First-principles data

Crystal	Symmetry	Case	Theory	Minimum optical phonon frequency ω_min at the Γ point (imaginary modes negative) [1/cm]
Sc6SiGeC2	Fm-3m	+1.6% biaxial strain in the (001) plane	DFT-PBEsol	80.55
Pb4SnS3Se2	I4mm	-	DFT-PBEsol	25.42